* H-covered Si(110) with one adatom bound to each topmost Si, etch step (*Si)(*SiH)Si(OH)2 + H2O(g) + NH3(g) → (*Si)Si(OH)3 + *SiH2 + NH3(g) (H2O breaking the Si-Si chain bond, with NH3 as the proton's relay; once the site has reacted with 1 H2O), simulation cell of 1.25 nm²: r2SCAN+rVV10 (remark: not checked against measurements) simultaneous adsorption energy of both reactant molecules (below zero when bound) -1.01 eV
* gas-phase dissociative ionization e⁻ + Hf(NMe2)2(OH)2 → Hf(NMe2)(OH)2 + NMe2⁺ (rearranged) + 2 e⁻: PBE0-D3(BJ)//ωB97X-D3(BJ) (remark: not checked against measurements) thermochemical reaction threshold ΔE(0 K) 9.69 eV
* chlorinated α-Al2O3(0001) slab with a terminal Cl density of 5.1 nm⁻² and a bridging OH density of 5.1 nm⁻², C atom (in C4H10AlO; bonded to H, O and 2 C) of the adsorbed product of the step O-H* + AlMe2(OiPr) → O-AlMe(OiPr)* + CH4, θ = 0.73 nm⁻²: HSE06 ΔSCF on r2SCAN+rVV10 geometries (remark: its lab check passed, but had no case like this; the product may have lower forms) binding energy Eb of the carbon 1s level with respect to the vacuum level of the surface without adsorbates (calibrated to one measured line) 293.01 eV
* monoclinic HfO2 [P21/c], Ti on Hf's site next to Zr on Hf's site, charge +1, spin 1/2, about C1 symmetry, nucleus: O with 3 Hf at 2.03 to 2.19 Å, 2.76 Å from the atom with the most spin: r2SCAN on HSE06 geometries N↑ − N↓ in the atom's Voronoi cell 0.054 electrons
* ZrO2(001) (monoclinic, clean surface), ordered monolayer of the sulfonic acid C18H38O3S (R-SO3H → RSO3* + H*, R = octadecyl, H* on a surface anion), Γ = 3.73 molecules nm⁻², 1/cell: r2SCAN+rVV10 on rev-vdW-DF2 geometries (remark: this kind of calculation missed its lab check; such changes were mostly too negative; the surface may rebuild to a lower form) work function change upon coating (vacuum level shift, no band bending) -0.92 eV
* polar orthorhombic (Pca21) Hf0.5Zr0.5O2 with Ca on 6.25% of the cation sites and compensating vacancies on 3.12% of the O sites, clamped to the polar phase's (001) plane at 0% biaxial strain, in its own lowest orientation, one quasi-random Hf15Zr15Ca2O62 cell: r2SCAN (remark: not checked against measurements) energy referenced to the polar Pca21 film 0.0 meV per formula unit
* single Br atom on suspended graphene containing a 21.8° pentagon-heptagon tilt grain boundary, at the landing position: r2SCAN+rVV10 (remark: within the noise) highest harmonic wavenumber of the guest with the sheet frozen 65 cm^-1, ω_harm of the guest (2nd highest mode, fixed sheet) 27 cm^-1, 3rd-highest guest vibrational wavenumber in the frozen-sheet harmonic approximation, imaginary as negative -14 cm^-1
* gaseous Sn(OH)(OiPr), name: hydroxo(isopropoxo)tin: G0W0@ωB97X-D3(BJ)//ωB97X-D3(BJ) binding energy of the occupied level numbered 1 from the HOMO, degenerate sets counted once 9.6 eV
* near-interface Si vacancy in SiO2/Si0.75Ge0.25(110) with the Si0.75Ge0.25 strained to match Si, interface 1, 8.7 Å into the Si0.75Ge0.25 layer, first shell 3 Ge + 1 Si, EF at the VBM (Si0.75Ge0.25), μ_Si from elemental Si: HISS (remark: one site in one model; not converged with the cell's size; not checked against measurements) E_f (q = +1) 3.83 eV
* the gas-phase protolysis Ru(CH2CHCH2)2(cod) + HI → Ru(CH2CHCH2)(cod)I + CH3CHCH2, cod: 1,5-cyclooctadiene: PW6B95-D3(BJ)//ωB97X-D3(BJ) (remark: the same calculation in ωB97M-V missed its lab check on transition metals' reaction enthalpies) enthalpy of reaction at 298 K -40.2 kJ mol⁻¹
* interstitial H at the (114)[1-10] symmetric tilt grain boundary in C11b MoSi2, one solute atom per 0.81 nm²: r2SCAN (remark: not checked against measurements; the fracture surfaces are metastable; the host has moments that may be an artifact) solute-induced change in the work of separation per solute atom in the Rice-Wang model, lowest-energy site on either fracture surface (negative = embrittling) -0.93 eV, W_sep(segregated) − W_sep(clean), solute at the lowest-energy site on either fracture surface -0.18 J/m², free-surface segregation energy ΔE_seg^FS in MoSi2, relative to the solute on an interstitial bulk site, for the most stable site on either fracture surface (negative = segregation favored) -1.77 eV
* gas-phase reaction WCl5 + SiH3OH → W(OSiH3)Cl4 + HCl, second reactant: a molecular model of a lone silanol, in its smallest model; surface modeled: silica: ωB97X-D3(BJ) W-O bond length in the first product (bond formed by the reaction) 1.80 Å, W-O Mayer BO (bond formed, product 1) 1.26, net atomic charge of W in the first product by Hirshfeld partitioning 0.60 e, r_H–Cl (new bond in product 2) 1.28 Å, second-product Mayer bond order for the newly created H–Cl bond 0.99
* reaction Co(tmeda)Cl2* → Co(CH3N(CH3)CH2CHN(CH3)CH3)Cl2* + H* on Si-terminated CoSi2(111) precovered with 16.1 Si per nm², 1.49 nm² cell, tmeda: tetramethylethylenediamine: r2SCAN+rVV10//rev-vdW-DF2 (remark: the same calculation in rev-vdW-DF2 missed its lab check on clean surfaces' barriers; the clean surface was searched harder than the layer; only an estimate, as no saddle converged; a reactant or product has no intact minimum; the clean surface's value is doubtful; it binds differently on the clean surface) change in transition-state energy from the clean surface, with both energies relative to the gas -0.02 eV
* elementary step HCHO* → HCO* + H* over Mo(110) in the presence of 1.7 adsorbed PhEt molecules per nm², 1.75 nm² cell, PhEt: ethylbenzene: RPBE//rev-vdW-DF2 (remark: not checked against measurements; the search may have missed a lower arrangement of the layer) reaction energy relative to isolated adsorbed species, without coadsorbate interactions -0.46 eV
* V_O + N near the interface of a-SiO2 on a-InGaZnO4, 3.3 Å from interface 1 on the amorphous InGaZnO4 side: HISS (remark: one site in one model; the glass itself may hold the carrier; the passivant doesn't stay bonded at the defect; includes a wider rearrangement of the stack; an unsure charge correction; the same calculation in HSE06 missed its lab check) ε(+5/-1) − E_VBM, a-InGaZnO4 2.82 eV
* non-crystalline In-Zn oxide of metal composition In:Zn = 1:2, O atom (bonded to 4 Zn; 2.97 Å from the defect) at interstitial H (charge +1; as a hydroxyl; nearest metals Zn at 2.5 Å, In at 2.6 Å, Zn at 2.6 Å, Zn at 2.6 Å and In at 3.0 Å): r2SCAN (remark: such values missed their lab check; a learned potential made the glass; includes a lasting rearrangement of the glass) ¹⁷O NMR quadrupolar coupling parameter C_Q 1.26 MHz, EFG asymmetry parameter η 0.68
* c-indium sesquioxide, substitutional molybdenum impurity at the indium site (Mo_In), charge +1, spin 1, on the In site with 6 O at a mean 2.19 Å, about C2 symmetry, nucleus: In with 6 O at 2.12 to 2.30 Å, 3.39 Å from the atom with the most spin, mean of 2 alike: HSE06 (remark: the isotropic part lacks core polarization) ¹¹⁵In isotropic hyperfine constant 75.7 MHz, axial hyperfine parameter b for indium-115 (with A∥ = a + 2b) 1.30 MHz
* H2* + I* → HI* + H* on Si-terminated HfSi(210) (axes b < c < a): RPBE//rev-vdW-DF2 (remark: not checked against measurements) reaction energy relative to isolated adsorbed species, without coadsorbate interactions 1.27 eV
* In-Ga-Zn oxide (amorphous, 1:4:1 metal atomic ratio), mean spectrum of 8 random O atoms, pristine, quenched model 1, 1 eV broadening, energies calibrated against the measured ZnO peak: LAK with a full core hole on r2SCAN geometries (remark: not checked against measurements; a learned potential made the glass) O K-edge peak absorption cross section (single peak) 1.13 Mb
* low quartz (silicon dioxide), gallium–phosphorus complex (Ga_Si–P_Si), charge +1, spin 1/2, about C1 symmetry, nucleus: O with 2 Si at 1.60 to 1.64 Å, 2.51 Å from the atom with the most spin: HSE06 (remark: HSE06, which gave the structure, may spread the hole too far) spin-up minus spin-down p occupation in the atom's PAW sphere 0.072 electrons
* Ni_3/β-Si3N4(10-10), NH2 density 4.5 nm⁻², NH density 4.5 nm⁻², unreacted with the surface: PBEsol (remark: the same calculation in r2SCAN+rVV10 missed its lab check; may include a change of the surface itself; an atom lies within the surface; the flat form isn't level) E(heaped or upright) − E(flat-lying) 0.34 eV
* shorted PbTiO3 FeCAP (P4mm phase, (001) orientation) with SrO-terminated SrRuO3(001) on both sides, 17 cation planes thick, TiO2-terminated, cubic perovskite SrRuO3 electrodes strained to the film, abrupt single-domain model, with Nb replacing all outermost cations at the top interface, P pointing away from the top interface: spin-polarized r2SCAN+rVV10 on geometries relaxed without spin (remark: the same calculation in HSE06 missed its lab check; sensitive to the k-mesh; carriers spilled into the film in r2SCAN+rVV10, so barriers and fields reflect a pinned band edge, not the interface; electrons in the film probably pin an interface's barrier) electron barrier Φe at the interface with negative bound polarization charge 0.22 eV, n-type SBH (polarization into the interface) -0.27 eV, hole Schottky barrier height with polarization pointing away from the interface 1.78 eV, depth of the valence-band maximum below the electrode Fermi level (P toward the interface) 2.27 eV
* Ru(0001) (clean), band of the symmetric Ru-O stretch of O bonded to C and two Ru (mixed with the skeletal bend at Ru bonded to O and 9 Ru; one mode per cell) at the reacting site after the step OMe* → H2C=O* + H* (earlier: OMe is adsorbed alone), in-plane cell area of 1.0 nm²: PBEsol (remark: the product may have lower forms) average length of the bonds undergoing the stretching vibration 2.118 Å
* BHF2 adsorbed on Rh(100): RPBE//rev-vdW-DF2 (remark: the same calculation in rev-vdW-DF2 missed its lab check; some starts fell apart, so it may be short-lived) adsorption energy, with more negative values meaning stronger binding 0.04 eV, formation energy w.r.t. HF(g) + BH3(g) + H2(g) -2.68 eV